Computed values

TASK on r2SCAN+rVV10 geometries run on shorted Hf₀.₅Zr₀.₅O₂-based FeCAP (Pca21 phase, (001) orientation) with CoSi₂(001) electrodes terminated by silicon, 8 cation planes thick, ordered alloy, fluorite-type CoSi2 strained to fit the film, abrupt single-domain model, polarization counted from cubic fluorite, with 1/2 F added for each outermost cation at its top interface, at the bottom electrode (remark: the same calculation in r2SCAN+rVV10 missed its lab check; the electrode is strained by up to 5.1%; an electrode reconstructed; includes any change in the interface's bonding) finished: change in electron barrier height on polarisation reversal (pointing away from the electrode minus towards it) = -0.06 eV